First-principles data

1. CuBr(110) slab, reaction Cu(NH3)2* + Br* → Cu vacancy + CuBr(NH3)2(g) at a top Cu atom (originally bonded to 3 Br), cell area 1.78 nm²: HSE06-D3(BJ)//r2SCAN+rVV10 (remark: not checked against measurements; a state is an ion pair, not a neutral adsorbed molecule; the whole slab distorted, so it may not be the real surface) ΔE$_{des}$ of the etch product 2.39 eV
2. SnF$_{4}$(001) slab, reaction SnBr2* + 2 F* → Sn vacancy + SnF2Br2(g) at a top Sn atom (originally bonded to 6 F), cell area 1.65 nm²: r2SCAN+rVV10 (remark: not checked against measurements; a state may be metastable) ΔE$_{des}$ of the etch product 3.26 eV